DFT results

compound, space group, system, functional, calculated VBM–CBM gap [eV], measured
Ag5Al, P4/mmm, "uniaxially strained by +1.5% along [100], zero transverse strain", HSE, 0.0, -
Ti3W, Pm-3n, -, WC, 0.0, -
Nb2VMo, F-43m, -, r²SCAN, 0.0, -
ordered In0.6Al0.4As, I-4m2, in the In3Al2P5 lattice, HSE, 1.7, -
MgScPt, Cmcm, -, HISS, 0.0, -
TaPtGa, F-43m, -2% uniaxial strain along [110], GGA-PBEsol, 0.8, -
MgLaScCd, F-43m, -, rSCAN, 0.0, -
ordered Cs0.2K0.2Na0.6H, Cm, -, HSE, 3.5, -
HfPd2Zn, P6_3/mmc, -, HISS, 0.0, -
ordered In0.5Ga0.25Al0.25Sb0.75As0.25, P1, -, HISS, 1.2, -
TiPt2Se5Te, Cm, on the lattice of ZrPt2Se5Te, evGW@r²SCAN, 1.1, -
InGaAlP3, P3m1, -, HSE, 2.0, -
NaAu, Fm-3m, -, GGA-PBEsol, 0.9, -
alpha-Ti, -, under uniaxial strain of +2% in the [0001] direction, HISS, 0.0, "unstrained Ti (P63/mmc): band gap 0 eV (a metal, no gap)"
RbCdSbBr3Cl3, P1, -, AM05, 3.2, -
MgCdZnS3, R3m, under uniaxial strain of -2% in the [11-20] direction, HSE12s, 2.9, -
MnCuFe2Pt2Ni6, I4mm, -, AM05, 0.0, -
TiPt2Ni, I-4m2, -, HSE, 0.0, -
ordered Hf0.2Zr0.8S0.6Se1.4, P3m1, under uniaxial strain of +3% in the [11-20] direction, PBEsol0, 1.6, -
Nb8Ag, I4/mmm, -, HSE, 0.0, -
SnSTe, P6_3mc, -, r²SCAN+D3(BJ), 0.0, -
ordered BeSe0.25S0.75, Amm2, -, HSE, 3.9, -
Ca2PtAuN, P4/mmm, -, HSE, 0.0, -
C5N4, R3c, at 0.5 GPa, LC-ωPBE, 13.5, -